{"compound": "Mo2S3Te", "system": "substitutional tungsten impurity at the molybdenum site (next to 4 S and 2 Te) in a sheet, substituted fraction x = 1/12", "method": "r2SCAN", "remark": "doubtful", "EA [eV]": 4.72}